{"formula": "a-SiO2 surface at a coverage of 4.1 F nm⁻²", "case": "etch step (*O)SiF3 + HF(g) + H2O(g) → *OH + H2O(g) + SiF4(g) (HF breaking the last Si-O back bond, with H2O as the proton's relay; once the site has reacted with 2 HF), initial d(Si-F) = 1.56, 1.57, 1.57 Å and d(Si-O) = 1.60 Å at the reacting Si, 1.60 Å bond broken, cell area 1.45 nm²", "xc": "r2SCAN+rVV10", "remark": "one patch of a glass that a learned potential made; one site of one small amorphous model; the saddle covers only part of the step; the saddle may be that of another motion; the surface is metastable, as it has a lower form", "zero-point correction to the activation barrier (from the adsorbed state) [eV]": 0.01, "zero-point correction to the transition-state energy (relative to the separated reactants) [eV]": 0.20}
{"formula": "the gas-phase dissociation Hf(SiH3)(NMe2)3 → Hf(NMe2)3 + SiH3", "xc": "r2SCAN-D4//ωB97X-D3(BJ)", "remark": "not checked against measurements", "bond dissociation energy at 0 K [eV]": 2.94}